When oxygen-site chlorine in SrWO4 (P4/nbm, #125) is calculated with r2SCAN with HSE06 band edges (remark: further charges may be stable), the emission bandwidth at 300 K for hole capture by a center of charge 0 is 0.59 eV. When the (10-11) surface of HfTi6Sn4 (R-3m) (ending in TiSn over Hf) is calculated with r²SCAN, the work function is 4.16 eV. When a self-trapped electron in Th2S5 (Pbcn) is calculated with r²SCAN (remark: no self-trapped carrier was found), the polaron self-trapping energy is 0.00 eV. When the (011) monoclinic CsSnCl3 surface (outermost layer Cl, subsurface Sn, Cl and Sn) is calculated with r2SCAN+rVV10, the Cl surface-atom displacement along the outward normal, referenced to the slab center is 0.04 angstrom. When a lithium monovacancy in Li5TlO4 (P42/nmc, #137) (4d (0.25, 0.25, 0.15), growth limit minimizing the defect's ΔH_f) is calculated with r2SCAN with HSE06 band edges (remark: further charges may be stable), the formation energy (charge +2, Fermi level at VBM) is 0.67 eV, the formation energy (charge +1, Fermi level at VBM) is 1.21 eV, the formation energy (charge 0, Fermi level at VBM) is 1.63 eV and the formation energy (charge -1, Fermi level at VBM) is 2.74 eV. When lithium in an interstitial position in Bi2O3 (P21/c, #14) is calculated with r2SCAN with HSE06 band edges (remark: further charges may be stable), the unpaired electron count at charge +1 is 0.00 and the unpaired electron count at charge 0 is 1. When the (11-20) Hf6PtAl2 surface (P-62m, #189) (outermost layer Hf, subsurface PtAl2) is calculated with r²SCAN, the work function is 4.19 eV. We ran r²SCAN on the (011) BaMn3(PO4)3 surface (Imma, #74) (outermost layer a half-occupied layer of MnO4, subsurface 2 Mn, from the bulk band edges) and found that its conduction band minimum below the vacuum level is 5.43 eV. We ran r²SCAN on the (111) half-Heusler TiIrSb surface (outermost layer Sb, subsurface Ir and, on the other side, outermost layer Ti, subsurface Ir) and found that its mean E_surf is 1.77 J/m² and its mean direction-averaged surface stress (tensile positive) is 0.4 N/m. We ran HSE06 on an antimony-on-tellurium antisite defect in CdInSbTe (R3m, #160) and found that its (0/−) acceptor level above the valence band is 0.03 eV and its (0/−) acceptor level below the conduction band is 0.78 eV. When a selenium monovacancy in CsYCdSe3 (Cmcm, #63) (Wyckoff site 8f, x = 0, y = 0.38, z = 0.54, optimal growth conditions for forming this defect) is calculated with r2SCAN+rVV10 with HSE06 band edges (remark: further charges may be stable), the formation energy (charge +2, Fermi level at VBM) is -0.56 eV, the formation energy (charge +1, Fermi level at VBM) is 0.35 eV and the formation energy (charge 0, Fermi level at VBM) is 1.49 eV. When scandium-site magnesium in BaSc2Te4 (Pnma, #62) (4c site at fractional coordinates (0.06, 0.25, 0.39), growth optimized for forming this defect) is calculated with r2SCAN+rVV10 with HSE06 band edges, the formation energy (charge 0, Fermi level at VBM) is 0.53 eV and the formation energy (charge -1, Fermi level at VBM) is 0.55 eV. When sulfur-site nitrogen in Ag2CdSiS4 (Pmn21, #31) (Wyckoff position 2a at (0, 0.39, 0.87), chemical potentials most favourable to the defect) is calculated with r2SCAN with HSE06 band edges, the formation energy (charge +1, Fermi level at VBM) is 3.33 eV, the formation energy (charge 0, Fermi level at VBM) is 2.87 eV and the formation energy (charge -1, Fermi level at VBM) is 3.59 eV. When gallium-site manganese in ordered Ga0.25Al1.75O3 (R-3, #148) is calculated with r2SCAN with HSE06 band edges, the zero-phonon line energy E_ZPL for capture of an electron by the defect with charge +1 is 4.16 eV, the reorganisation energy λ for electron capture by a centre of charge +1 is 1.40 eV, the avg. phonon energy (e⁻ capture at q = +1) is 88 meV, the Huang–Rhys factor (lower bound) for electron capture in the +1 charge state is 15.8, the classical electron capture barrier ΔE_b (initial charge +1) is 1.37 eV and the vertical emission energy for radiative electron capture by the +1 state is 2.77 eV. When the (10-10) surface of ScMnGe (P-62m) (ending in Mn over ScMnGe, Mn, Ge and Sc) is calculated with r²SCAN, the work function is 3.70 eV. We ran r2SCAN+rVV10 on the (110) ordered AlSb0.5As0.5 surface (I-42d, #122) (outermost layer Al, subsurface SbAs) and found that its Al surface-atom displacement along the outward normal, referenced to the slab center is -0.55 angstrom. When silicon-site arsenic in Fe2TiSi (Fm-3m, #225) (at the defect's most favorable μ limit) is calculated with r2SCAN with HSE06 band edges, the defect formation energy with E_F halfway between the VBM and CBM is 1.44 eV. When an antimony self-interstitial in Sb2S3 (C2/m, #12) (at the defect's most favorable μ limit) is calculated with r2SCAN+rVV10 with HSE06 band edges (remark: further charges may be stable), the formation energy (charge +3, Fermi level at VBM) is -2.04 eV, the formation energy (charge +2, Fermi level at VBM) is -0.71 eV and the formation energy (charge +1, Fermi level at VBM) is -0.27 eV. We ran r2SCAN+rVV10 on CrVTe4 (C2/m) and found that its overall nucleus-to-nucleus thickness of the 2D sheet is 3.37 angstrom, its interlayer spacing in the crystal is 6.26 angstrom and its shortest interatomic distance between layers is 3.75 angstrom. When calcium vacancy diffusion in fluorite-type CaF2 (charge state -2) is calculated with CCSD(T) embedded in RPA+ (remark: not checked against measurements), the migration barrier for a nearest-neighbor hop of 3.85 Å is 2.30 eV. When a barium-on-strontium antisite defect in BaSr2As2 (P-3m1, #164) is calculated with r2SCAN+rVV10 with HSE06 band edges, the unpaired electron count at charge +1 is 1 and the unpaired electron count at charge 0 is 0.00. We ran r²SCAN on the (001) TiNi2Cu surface (Pmmn, #59) (outermost layer Ti, subsurface Cu) and found that its average surface stress (f_xx + f_yy)/2 (positive in tension) is 2.0 N/m. We ran r2SCAN+rVV10 on the (010) surface of ScPS4 (P-1) (ending in S over S and P) and found that its surface energy σ is 0.19 J/m². We ran r²SCAN on the (100) HoMnSi surface (Pnma, #62) (outermost layer Ho, subsurface Mn) and found that its Ho surface-atom displacement along the outward normal, referenced to the slab center is -0.18 angstrom.